Simulation summary

* monoclinic Sr<sub>2</sub>Cu<sub>2</sub>TiSe<sub>5</sub> (space group C2/m, No. 12): DFT (r2SCAN) mean density of states in a window of roughly ±0.2 eV centred on E<sub>F</sub> 0.197 states/eV per atom